With r2SCAN meta-GGA, we obtain for hexagonal HfTiB4 in P6/mmm a density of 8.110 g/cm³, a mean distance to the nearest neighbour of 2.002 Å, a lattice constant a of 3.083 Å, a lattice constant c of 6.706 Å and a mean distance from the Ti site to its 12 nearest neighbours of 2.388 Å.
Calculations on orthorhombic Mg3CaO4 in Pmmm with rigid-ion Morse (force field) yield a volume of 10.7 Å³ per atom.
Calculations on orthorhombic Ba2Zn4Bi3P in C222 ((001)-plane biaxial strain: +3%) with HSE06 hybrid DFT yield a theoretical band gap of 0.00 eV.
With r2SCAN meta-GGA, we obtain for orthorhombic BaO3 in Aea2 (remark: without LO-TO splitting) a highest zone-center phonon frequency of 908 cm⁻¹.
With PBE0, we obtain for Y2ScInN4 in Cmmm (+2.4% biaxial strain in the (001) plane) a theoretical smallest direct gap of 2.440 eV.
Calculations on trigonal AgIrS2 in P-3m1 with r2SCAN+D3(BJ)-ATM yield a lowest optical phonon at the zone centre (negative if imaginary) of 12.94 cm⁻¹.
Calculations on monoclinic In4GaN5 in C2/m with HSE06 hybrid DFT yield a density of 8.374 g/cm³, a mean distance to the nearest neighbour of 2.232 Å, a lattice constant a of 10.70 Å, a lattice constant b of 3.222 Å, a lattice constant c of 7.913 Å and a β of the conventional cell of 119.5 °.
With r2SCAN meta-GGA, we obtain for 4H-silicon carbide (+0.8% uniaxial strain parallel to [11-20]) an energy relative to the unstrained cell of 1.000 meV/atom and a uniaxial stress, positive in tension of 3.938 GPa.
With LAK, we obtain for rhombohedral AlB4N5 in R3m a hole mass (harmonic mean over directions) of 0.925 m_e.
Calculations on orthorhombic In3AlAs2Sb2 in Pmm2 ([010] axis strained by +3%, remaining dimensions unchanged) with GAM yield a lowest optical phonon at the zone centre (negative if imaginary) of 42.03 cm⁻¹.
Calculations on TiAu4 in I4/m (-1.5% uniaxial strain along [100]) with MACE-MPA-0 (machine-learned potential) (remark: without LO-TO splitting) yield a highest zone-center phonon frequency of 180 cm⁻¹.
Calculations on tetragonal Mg2Cd2ZnTe5 in I-4m2 with r2SCAN meta-GGA yield a formation energy of -0.75 eV per atom.
With SG4, we obtain for monoclinic Ga2Al2As3Sb in C2 a lowest optical phonon at the zone centre (negative if imaginary) of 66.42 cm⁻¹.
Calculations on tetragonal Pd2Au2Sn in I4/mmm with BEEF-vdW yield a volume of 18.1 Å³ per atom.
Calculations on orthorhombic NbRuIrMo in Pmmm with HSEsol yield a theoretical band gap of 0.00 eV.
Calculations on InZnRhO4 in Imma with HSE06 hybrid DFT yield a theoretical band gap of 2.61 eV.